r2SCAN gives Na at an Ti site in a-TiSi (site average) (remark: not checked against measurements; a learned potential made the glass; only 1 site gave a value; sites were chosen for an easy hop of the host's atom) a vacancy-assisted diffusion activation energy measured from the Ti self-diffusion value (difference of migration barriers, less the binding to the vacancy) of -0.90 eV.
PBEsol predicts that an interstitial H atom at the Ru(0001)/CoSi2(111) coincidence interface with Si termination on the CoSi2 side (1 solute per 0.86 nm², 7:13 surface unit cell match, twist angle 5.2°, Ru strain 2% and 2%) (remark: the same calculation in r2SCAN missed its lab check; an idealized interface, with no sites tried inside the Ru; the conductor would break within itself first) has a Rice-Wang change in work of separation per solute atom, solute on the Ru fracture surface (negative if embrittling) of -0.63 eV.
HSE06 on r²SCAN geometries predicts that an O atom (bonded to 3 Ga; 2.55 Å from the defect) at interstitial H (charge -1; as H on metal; nearest metals Ga at 1.5 Å, Ga at 2.9 Å, Ga at 2.9 Å, Ga at 3.0 Å and Ga at 3.3 Å) in amorphous Ga2O3 (remark: such values missed their lab check; a learned potential made the glass; usually not the lowest form at this charge) has a NQCC C_Q for ¹⁷O of 5.83 MHz.
HSE06 (relaxed in HSE06) predicts that interstitial H in amorphous In-Ga-O with an In/Ga atomic ratio of 1/5 (S3 (180-atom structural model)) (remark: a learned potential made the glass; not checked against measurements; the RPA puts such levels lower in energy) has an E_c − E(+1/-1) between the ground-state sites of the two charge states (q = -1: hydride only) of -0.86 eV and a thermodynamic (+1/-1) level measured downwards from the conduction band minimum, with the site optimized separately for each charge state of -0.67 eV.
ωB97X-D3(BJ) predicts that the saddle point for the gas-phase SiHCl3 + BH3 → SiH2Cl2 + BH2Cl ligand-exchange reaction (reaction path with 2S+1 = 1) has a Si···Cl separation in the bond undergoing cleavage of 2.26 angstrom, a Mayer bond index of the breaking Si···Cl bond of 0.70, a B···H separation in the bond undergoing cleavage of 1.25 angstrom, a Mayer bond index of the breaking B···H bond of 0.64, a forming Si–H bond length of 1.85 angstrom and a Si–H Mayer bond order (forming bond) of 0.31.
B2GP-PLYP-D3(BJ)//ωB97X-D3(BJ) gives the gas-phase dissociative ionization e⁻ + AlH(tBu) → Al(tBu)⁺ + H + 2 e⁻ (remark: not checked against measurements) a thermodynamic energy threshold E_thr at 0 K of 8.88 eV.
ωB97M-V//ωB97X-D3(BJ) predicts that gas-phase HNSi fragmenting into SiN and atomic hydrogen (parent molecule: iminosilylene) (remark: not checked against measurements) has a bond dissociation energy D_0 of 5.47 eV.
rev-vdW-DF2 gives the reaction cyclo[CCHCHCHCHCHCHCH]* → CHCHCHCHCCHCHCH* on Al-terminated θ-CuAl2(001) (remark: the surface itself rearranges) a C–C distance at the transition state (breaking bond) of 2.35 angstrom, an abs(ν_imag) at the TS, rigid slab of 124 cm-1, a net atomic Bader charges summed over the adsorbate in the transition state of -3.79 e and a ZPE(TS) − ZPE(reactant state) of -0.16 eV.
PBEsol on r²SCAN+rVV10 geometries predicts that a substrate-free TiO2 film (tetragonal rutile, P42/mnm) with (100) orientation and 6 layers of cations (2×2 supercell, 3 × (NH substituted for O) per 54 Å² cell on each surface) (remark: not checked against measurements; these methods wrongly put other TiO2 phases below rutile) has an energy relative to the bulk rutile (P42/mnm) phase and free NH3 and H2O at 0 K of 482.4 meV per cation.
HSE06 predicts that Pca2_1 HfO2:(Al,Ge) with 12.5% Al and 6.25% Ge on the cation sublattice and 3.12% charge-compensating V_O on the O sublattice (mechanically free, single Hf26Al4Ge2O62 SQS, monodomain, long axis as 1, polarization as 3, sign of P taken from the fluorite reference) (remark: not checked against measurements; the polar phase is strongly distorted) has a second-order elastic constant C11 of 254 GPa, a second-order elastic constant C22 of 371 GPa, a second-order elastic constant C33 of 371 GPa, a second-order elastic constant C23 of 128 GPa, a second-order elastic constant C13 of 77 GPa and a second-order elastic constant C12 of 110 GPa.
HSE06 predicts that Cl adatom on a freestanding 2H-WSe2 monolayer (remark: not checked against measurements) has a neutral-state formation energy with gaseous Cl2 as the reference phase of 0.62 eV.
RPBE predicts that In diffusion within the Σ5 symmetric tilt grain boundary with (310) boundary plane and [001] tilt axis in fcc Cu (remark: the same calculation in r2SCAN missed its lab check) has a substitutional In energy relative to the most stable In site there of 0.00 eV, a relative stability of the In_Cu–V_Cu pair (energy above the most stable In state there) of 0.31 eV and an In interstitial(cy) energy relative to the In ground-state configuration there of 0.24 eV.
PBEsol predicts that zinc blende GaN doped with 41.7% Y on the cation sites (zero external stress, random alloy modelled by one Ga28Y20N48 SQS) (remark: not checked against measurements) has an a-axis lattice constant of 4.795 angstrom.
HSE06+rVV10 on r²SCAN+rVV10 geometries gives an isolated Cr atom on suspended graphene with a 555-777 reconstructed double vacancy (remark: the same calculation in r2SCAN+rVV10 missed its lab check) an E_bind at the most favourable binding site, free-atom reference, positive when bound of 1.76 eV, an energy at the penetration transition state, referenced to the free atom of 2.29 eV, a most favourable site energy, adatom on the perfect sheet taken as zero of -1.50 eV and a transition-state energy of through-layer migration, adatom on the pristine layer as reference of 2.54 eV.
r²SCAN + T-matrix and Boltzmann transport predicts that substitutional selenium on the phosphorus site in indium phosphide (charge state +1, free-carrier scattering neglected, defect concentration 1 × 10²⁰ cm⁻³) (remark: this method missed its lab check on dopants that give free carriers; the defect's scattering is probably a little low) has a relative lowering of the 300 K lattice thermal conductivity of 47 % and a 1/κ_defective − 1/κ_pristine at 300 K of 14 m K/kW.
LAK on r²SCAN geometries predicts that an O atom (bonded to 2 In and 2 Zn; 2.99 Å from the defect) at interstitial H (charge -1; as a hydroxyl; nearest metals In at 2.6 Å, In at 2.7 Å, Zn at 2.8 Å, Ga at 2.8 Å and Zn at 3.2 Å) in a-In–Ga–Zn–O with cation ratio In:Ga:Zn = 2:1:1 (remark: such values missed their lab check; a learned potential made the glass; it may ionize in a larger cell; metals trap two of the electrons, and in HSE06 such forms are almost never as stable as charge +1) has a NQCC C_Q for ¹⁷O of 1.78 MHz.
harmonic transition-state theory on rev-vdW-DF2 predicts that N2(a) → 2 N(a) on PtSi(011) (Si termination, b < a < c) (remark: this method missed its lab check on barriers; a structure isn't fully relaxed; the surface itself rearranges; a much lower path may exist) has a log10 of the forward rate coefficient in s⁻¹ at 200 °C of -24.1, a log10 of the forward rate coefficient in s⁻¹ at 300 °C of -18.3, a log10 of the forward rate coefficient in s⁻¹ at 400 °C of -14.2 and a log10 of the reactive sticking probability at 300 °C of -30.6.
r²SCAN+rVV10 predicts that the reaction Ta-O + NH3 → Ta-NH2 + H-O of one molecule with one Ta-O bond in Ta2O5 in the amorphous state (in the reactant complex for cleavage of one typical Ta–O bond (length 2.02 Å, Ta–O–Ta angle 167°, Ta center bound to 6 O, departing O to 2 Ta)) (remark: a learned potential made the glass; other bonds change too) has a d(Ta–O) between the attacked and leaving atoms of 2.01 angstrom, a distance between the attacked Ta and the N of the molecule of 3.97 angstrom, a N(molecule)–H(transferred) distance of 1.02 angstrom and a distance of the transferred hydrogen atom from the leaving oxygen atom of 4.06 angstrom.
HSE06 predicts that the monoclinic (P21/c) phase of HfO2 doped with Si at 6.25% of cation sites in a planar arrangement filling adjacent cation layers in sequence, perpendicular to the polar phase's c axis (σ = 0, Hf30Si2O64 supercell) (remark: not checked against measurements) has a calculated bandgap (counting any defect levels) of 5.8 eV.
rev-vdW-DF2 gives SiI2OC(CH3)(CHC(CH3)(O))* → SiIOC(CH3)(CHC(CH3)(O))* + I* on the Ru/Si-terminated (110) surface of CsCl-type RuSi a silicon-iodine distance in the activated complex (bond being broken) of 3.56 angstrom, an abs(ν_imag) at the TS, rigid slab of 37 cm-1, a net atomic Bader charges summed over the adsorbate in the transition state of -0.90 e and a ZPE(TS) − ZPE(reactant state) of -0.01 eV.
CCSD(T)//PBE0-D3(BJ) gives the gas-phase reaction Ru(EtCp)2 + NH3 → Ru(EtCp)(NH2) + EtCpH (remark: not checked against measurements) a ΔH_rxn at 298 K of 308.0 kJ/mol.
r²SCAN+rVV10 gives the band of the antisymmetric N-C stretch of CH3 bonded to N (mixed with the skeletal bend at Si bonded to C, two N and O; rock of CH3 bonded to N; one mode per cell) at the reacting site after the step O-H* + SiMe2(NMe2)2 → O-SiMe(NMe2)2* + CH4 on amorphous SiO2 surface model (OH coverage = 4.1 nm⁻²) (1.5 nm² per periodic cell) (remark: one small patch, and a learned potential made the glass; the product may have lower forms) an average length of the bonds undergoing the stretching vibration of 1.453 angstrom, a Cartesian interatomic force constant along the bond of 20.9 eV/Å² and a contribution of the assigned motion to the band of 43 %.
transition-state theory on rev-vdW-DF2//r²SCAN+rVV10 (no better than guessing on published processes) predicts that the initial uptake of tricarbonyl(trimethylenemethane)ruthenium after the inhibitor hexanethiol (100 Pa; a full layer wherever it stays) on clean TiN(100) versus amorphous SiO2 with a surface OH density of 4.1 per nm² (precursor gas at 10 Pa) (remark: this method missed its lab check on sticking probabilities; first steps on ideal surfaces, not a film's selectivity; one patch of a glass that a learned potential made; the limits are for a further step that takes 1 s or no time; the reference surface relaxed to a lower form; the slab has a lower form; this approach missed its lab check on selectivity; uptake on TiN(100) may be too low) has a lower bound on log₁₀(r_TiN(100)/r_SiO2) at 250 °C of -63.2, a lower bound on log₁₀(r_TiN(100)/r_SiO2) at 350 °C of -53.2, an upper bound on log10(r_TiN(100)/r_SiO2) at 250 °C of -60.9 and an upper bound on log10(r_TiN(100)/r_SiO2) at 350 °C of -49.2.
r²SCAN+rVV10 predicts that a free-standing (111) film of 2 cation layers cut from monoclinic (P21/c) Hf0.5Zr0.5O2 (Hf and Zr in alternate planes, in-plane lattice relaxed, with areas as cut, bare) (remark: this method missed its lab check; the film left that phase as it relaxed, and what it became depends on the search) has a cation interlayer relaxation Δd_1,2 vs. bulk (counted from the surface inward, top and bottom averaged) of 8.2 %.